Simulation summary

Mg12Zn2In3Ga (P-6); MVS; density of states within about 0.4 eV of the Fermi level: 0.316 states/eV per atom
WTi2VO8 (Cmmm); HSE (remark: not the ground state); density of states within about 0.4 eV of the Fermi level: 0.163 states/eV per atom; spin polarisation near the Fermi level: 85.32 %; largest spin moment on one atom: 1.773 μB
Sc2Ti2MoAl3 (F222); LDA (remark: doubtful: the average over energy may be far from the value at the Fermi level itself, and can even change the other way); density of states within about 0.4 eV of the Fermi level: 0.554 states/eV per atom
Sc7CBr12 (R3), Bi substituting for Sc (6-fold site), 14.3% Bi; GGA-PBEsol (remark: doubtful: a missing or small moment may come from starting with too little spin, or none); density of states within about 0.4 eV of the Fermi level: 0.385 states/eV per atom
ZrTiTe4 (P2/m), Ru substitutional on Ti, sublattice concentration 1/4; rev-vdW-DF2; density of states within about 0.4 eV of the Fermi level: 0.425 states/eV per atom
Cu3Ge (P63/mmc), Ni substituting for Cu, 1 in 18; HSE; density of states within about 0.4 eV of the Fermi level: 0.241 states/eV per atom
NbIr3 (Pm-3m); BEEF-vdW; density of states within about 0.4 eV of the Fermi level: 0.455 states/eV per atom
CrNbCN (P4/mmm), neutral Cr-on-Nb antisite, 32-atom supercell; r²SCAN; density of states within about 0.4 eV of the Fermi level: 0.324 states/eV per atom; spin polarisation near the Fermi level: -1.94 %; net spin moment of the cell: 2.033 μB; largest spin moment on one atom: 2.793 μB
Zr2TiMoC4 (C2/m), neutral C vacancy (next to 1 Mo, 2 Ti and 3 Zr), 32-atom supercell; HSE; density of states within about 0.4 eV of the Fermi level: 0.228 states/eV per atom
MnIrCoAl (F-43m), neutral Ir vacancy, 32-atom supercell; HSE; density of states within about 0.4 eV of the Fermi level: 0.361 states/eV per atom; spin polarisation near the Fermi level: -24.24 %; net spin moment of the cell: 39.24 μB; largest spin moment on one atom: 3.868 μB
MgZr6Sn (P-6m2), Hf substituting for Zr (site 1 of 2), 1 in 18; N12; density of states within about 0.4 eV of the Fermi level: 0.957 states/eV per atom
SiSn (Fmmm), neutral Si vacancy, 32-atom supercell; BEEF-vdW; density of states within about 0.4 eV of the Fermi level: 0.210 states/eV per atom
Ru5Si3 (P6_3/mcm); r²SCAN+SOC; density of states within about 0.4 eV of the Fermi level: 0.651 states/eV per atom
nickel carbide (R-3c); M06-SX; density of states within about 0.4 eV of the Fermi level: 0.295 states/eV per atom
V7Fe6 (R-3m); GGA-PBEsol; density of states within about 0.4 eV of the Fermi level: 1.289 states/eV per atom; spin polarisation near the Fermi level: -6.22 %; shear modulus (Hill average): 98.45 GPa; Young's modulus (Hill average): 258.8 GPa; elastic constant C11: 414.6 GPa; elastic constant C12: 160.7 GPa
Ba3LaSn2O9 (P-3m1), neutral Ba vacancy (site 1 of 2), 30-atom cell; r²SCAN; density of states within about 0.4 eV of the Fermi level: 0.798 states/eV per atom